DFT results

When V_Nb^{0} (site 1 of 5) in tetragonal FeWNb14 (P4/mmm) (32-site supercell, all Δμ = 0 relative to the elemental phases) is calculated with GGA-PBEsol, the E_form is 3.09 eV.
We ran HSE on O_i^{0} in monoclinic AlGa5N6 (Pm) (24-site supercell, all Δμ = 0 relative to the elemental phases) (remark: doubtful: it includes the strain energy of another functional's geometry) and found that its E_form is 1.61 eV.